Calculated properties

compound  space group  functional  remark  total magnetic moment per atom [μ_B/atom]
Co3RhSn3Ge3Te6  R3  DFT-r2SCAN  -  0.00
Cu3InO6  Cmmm  r2SCAN+U  -  0.00
AgScTe2  R3m  DFT-HSE06  -  0.00
DyGaAl  P63/mmc  DFT-r2SCAN  4f moments left out  0.00
lithium cyanamide  Pnnm  r2SCAN+rVV10  -  0.00
PbBi2Se4  R-3m  r2SCAN+rVV10  -  0.00
Pb3MgS4  Pm-3m  r2SCAN+rVV10  -  0.00
Cs6TlGaSb4  P-1  DFT-r2SCAN  -  0.00
Be3GeSiON4  Imm2  DFT-HSE06  -  0.00
pyrite-type CdS2  -  DFT-r2SCAN  -  0.00
Ta2Nb2V7Ge  R-3m  DFT-r2SCAN  -  0.00
TaNbO4  Cmmm  DFT-r2SCAN  -  0.00
HgZnSi2As3P  P1  r2SCANh  -  0.00
AlB3N4  P-43m  DFT-HSE06  -  0.00
Mn3Co2Ni  P-3m1  DFT-r2SCAN  -  2.19
HfTa7Ge8As7Se  Pm  DFT-r2SCAN  -  0.00